Computed values

formula; space group; case; theory; remark; result
Ba₂Bi₂O₂S₃; C2/m; -2.25% biaxial strain in the (100) plane, other dimensions held; r2SCAN; -; "strain-induced change in total energy 8.123 meV per atom; mean biaxial stress (tension positive) -2.459 GPa"
wolframite-type indium orthotantalate; -; +2.25% shear strain between [100] and [010]; r2SCAN; -; "strain-induced change in total energy 1.436 meV per atom; shear component of the stress tensor 1.691 GPa"
BaAl2O4; P6322; +1.5% uniaxial strain along [1-100], other dimensions held; PET-MAD-S 1.6+D3(BJ) (machine-learned potential); -; "strain-induced change in total energy 1.502 meV per atom; longitudinal stress in uniaxial tension (+) or compression (−) 2.156 GPa"
CrNb₂CN₂; Immm; -1.5% biaxial strain in the (010) plane; HSE06; doubtful; strain-induced change in total energy 10.42 meV per atom
2H-SiC; P63mc; -1.5% uniaxial strain along [0001]; AM05; -; "strain-induced change in total energy 4.082 meV per atom; longitudinal stress in uniaxial tension (+) or compression (−) -8.174 GPa"
InAsS; P2₁/m; +0.8% uniaxial strain along [100]; r2SCAN+SOC; -; "strain-induced change in total energy -0.185 meV per atom; longitudinal stress in uniaxial tension (+) or compression (−) -0.056 GPa"
BaSeBr; Immm; -4.5% uniaxial strain along [010], other dimensions held; r2SCAN; -; "strain-induced change in total energy 8.715 meV per atom; longitudinal stress in uniaxial tension (+) or compression (−) -1.770 GPa"
MgCd₃S₃Se; P3m1; -1.2% biaxial strain in the (0001) plane; AM05; -; "strain-induced change in total energy 2.182 meV per atom; mean biaxial stress (tension positive) -1.117 GPa"
PtSSe; C2/m; +2.4% biaxial strain in the (100) plane; PET-OMat-S+D3(BJ) (machine-learned potential); -; "strain-induced change in total energy 13.45 meV per atom; mean biaxial stress (tension positive) 4.212 GPa"
GaAl2P2As; I-4m2; +1.5% biaxial strain in the (001) plane; PBEsol; -; "strain-induced change in total energy 3.550 meV per atom; mean biaxial stress (tension positive) 1.774 GPa"
sulfur(VI) oxide (SO₃); P2₁/c; +2% biaxial strain in the (010) plane; r2SCAN+D3(BJ); -; "strain-induced change in total energy 0.837 meV per atom; mean biaxial stress (tension positive) 0.492 GPa"
Ga4NP2As; I-42m; +5.4% shear strain between [110] and [001]; vdW-DF-cx; -; "strain-induced change in total energy 12.34 meV per atom; shear component of the stress tensor 4.025 GPa"
Sc₂InN₃; I4/mmm; +2.25% biaxial strain in the (001) plane; LDA; -; "strain-induced change in total energy 13.43 meV per atom; mean biaxial stress (tension positive) 8.295 GPa"
Cu₂ZnGeTe₃S; Cm; +2.4% uniaxial strain along [010]; PET-OMAD-S (machine-learned potential); -; "strain-induced change in total energy 3.011 meV per atom; longitudinal stress in uniaxial tension (+) or compression (−) 1.612 GPa"
HfTaPt₁₀; C2/m; -2% biaxial strain in the (001) plane; HSE06; doubtful; strain-induced change in total energy 10.77 meV per atom
hexagonal MnCoGe; P63/mmc; +0.8% biaxial strain in the (10-10) plane; PET-OMat-S (machine-learned potential); -; "strain-induced change in total energy 1.136 meV per atom; mean biaxial stress (tension positive) 1.790 GPa"
TaNbCuAl₃; R3m; -2% uniaxial strain along [1-100]; HISS; -; "strain-induced change in total energy 6.339 meV per atom; longitudinal stress in uniaxial tension (+) or compression (−) -6.939 GPa"
wurtzite zinc telluride; P6₃mc; +3% biaxial strain in the (11-20) plane; r2SCAN; -; "strain-induced change in total energy 15.13 meV per atom; mean biaxial stress (tension positive) 2.756 GPa"
Sr2GeO4; I4/mmm; +1% biaxial strain in the (001) plane; rigid-ion Morse (force field); -; "strain-induced change in total energy 1.603 meV per atom; mean biaxial stress (tension positive) 1.895 GPa"
RbCdSbBr₃Cl₃; P1; -1.6% uniaxial strain along [100]; PBEsol; -; "strain-induced change in total energy 0.331 meV per atom; longitudinal stress in uniaxial tension (+) or compression (−) -0.195 GPa"
Bi₂GeO₅; Cmc2₁; +3% biaxial strain in the (001) plane, other dimensions held; r2SCAN; -; "strain-induced change in total energy 14.05 meV per atom; mean biaxial stress (tension positive) 4.661 GPa"
cubic perovskite strontium metasilicate; -; -1.6% uniaxial strain along [110]; PET-MAD-S 1.6 (machine-learned potential); -; "strain-induced change in total energy 3.331 meV per atom; longitudinal stress in uniaxial tension (+) or compression (−) -6.859 GPa"
Mn₂CoAl; F-43m; -1.5% biaxial strain in the (110) plane; HSE06; -; "strain-induced change in total energy 5.619 meV per atom; mean biaxial stress (tension positive) -4.657 GPa"
Mo₃SSe₄Te; Cm; -3.6% biaxial strain in the (100) plane; r2SCAN+D3(BJ); doubtful: two programs disagree under rVV10; strain-induced change in total energy 22.87 meV per atom
InSbSeTe₂; C2/m; +3% uniaxial strain along [010], other dimensions held; optB88-vdW; -; "strain-induced change in total energy 5.533 meV per atom; longitudinal stress in uniaxial tension (+) or compression (−) 1.764 GPa"
ScAlN2; P3m1; +2% biaxial strain in the (11-20) plane, other dimensions held; PET-MAD-S 1.6 (machine-learned potential); -; "strain-induced change in total energy 11.58 meV per atom; mean biaxial stress (tension positive) 7.177 GPa"
scheelite yttrium orthoniobate; -; +1.6% biaxial strain in the (001) plane; PET-OMAD-S (machine-learned potential); -; "strain-induced change in total energy 6.096 meV per atom; mean biaxial stress (tension positive) 4.881 GPa"
Li2TlAlSe4; I-4; -3% biaxial strain in the (001) plane; PET-OMAD-S (machine-learned potential); -; "strain-induced change in total energy 5.237 meV per atom; mean biaxial stress (tension positive) -1.185 GPa"
L12 Mn₃Ge; Pm-3m; +2.4% uniaxial strain along [001], other dimensions held; LAK; doubtful; "strain-induced change in total energy 1.860 meV per atom; longitudinal stress in uniaxial tension (+) or compression (−) 1.877 GPa"
Al₃BN₄; P-43m; -0.5% biaxial strain in the (110) plane; PBEsol; -; "strain-induced change in total energy 0.750 meV per atom; mean biaxial stress (tension positive) -2.616 GPa"
MgCd₂Zn₂S₅; Imm2; -1% biaxial strain in the (001) plane; PET-OMat-S (machine-learned potential); -; "strain-induced change in total energy 0.915 meV per atom; mean biaxial stress (tension positive) -0.639 GPa"
Mg₂CdHgTe₄; P3m1; +2% biaxial strain in the (0001) plane, other dimensions held; r2SCAN; -; "strain-induced change in total energy 7.459 meV per atom; mean biaxial stress (tension positive) 1.654 GPa"